{"formula": "1T-SnSSe", "case": "neutral antisite Sn on the Se sublattice, 27-atom cell", "xc": "PBE+D3(BJ)", "mean radial shift ⟨Δr⟩ of the defect's first neighbours (negative if inward) [Å]": 0.014, "largest displacement magnitude among host-lattice atoms [Å]": 0.319}